{"compound": "bare (100) face of TiN", "system": "reaction Ru(EtCp)2 → C14H17Ru* + H* (by C-H scission, on the surface's metal atoms; Ru(EtCp)2 = bis(ethylcyclopentadienyl)ruthenium) at a full inhibitor layer of methanesulfonic acid (bound by MeSO3H → CH3SO3* + ½ H2; 5.6 per nm²), 1.78 nm² cell, gas at 10 Pa", "method": "transition-state theory on optB88-vdW//r²SCAN+rVV10", "remark": "not checked against measurements; a surface atom is drawn up, over an unknown barrier; from a constrained structure, not a true saddle; its electronic state is in doubt; with estimated vibrations", "Arrhenius activation energy at 250 °C, relative to the adsorbed state [eV]": 6.57, "lg(k/s⁻¹) for the reaction starting from the adsorbed state, 250 °C": -49.8, "log10 γ (γ = reaction probability per collision) at 250 °C": -60.9}
{"compound": "amorphous HfO2 film surface with an areal OH density of 6.7/nm²", "system": "reaction [C3H3N2]H* + Hf(NMe2)4 → [C3H3N2]Hf(NMe2)3* + HNMe2 (Hf(NMe2)4 = tetrakis(dimethylamido)hafnium) at a full inhibitor layer of imidazole (bound by imidazole + OH* → C3H3N2* + H2O; 3.3 per nm²), 1.19 nm² cell", "method": "optB88-vdW//r²SCAN+rVV10", "remark": "not checked against measurements; one patch of a glass that a learned potential made", "E_TS relative to the separated reactants [eV]": -1.14, "reaction energy from the separated reactants to the adsorbed products [eV]": -1.88, "ΔE, separated reactants → separated products [eV]": -1.23}
{"compound": "amorphous SiO2 film surface with an areal OH density of 4.1/nm²", "system": "reaction O-H* + TiBr4 → O-TiBr3* + HBr at a full inhibitor layer of (dimethylamino)trimethylsilane (bound by SiMe3(NMe2) + H* → SiC3H9* + C2H7N; 2.8 per nm²), 1.45 nm² cell, gas at 10 Pa", "method": "transition-state theory on optB88-vdW//r²SCAN+rVV10", "remark": "not checked against measurements; one patch of a glass that a learned potential made; the slab has a lower form; with estimated vibrations", "log10(net TOF / s⁻¹) at 250 °C, without competing reactions": -15.7, "log10(net TOF / s⁻¹) at 400 °C, without competing reactions": -12.4, "log10(net TOF / s⁻¹) at 550 °C, without competing reactions": -10.3}
{"compound": "bare W(110)", "system": "reaction [C2H5O]* + HfCl4 → Cl* + [C2H5O]HfCl3 at a full inhibitor layer of (3-aminopropyl)triethoxysilane (bound by APTES → SiC7H18NO2* + C2H5O*; 1.3 per nm²), 1.48 nm² cell", "method": "r²SCAN+rVV10", "remark": "the reference layer relaxed to a lower form", "QTAIM charge of the reacting W atom at the transition state [e]": 0.00, "QTAIM charge of the reacting O atom at the transition state [e]": -1.20, "QTAIM charge of the reacting Hf atom at the transition state [e]": 2.37, "QTAIM charge of the reacting Cl atom at the transition state [e]": -0.67}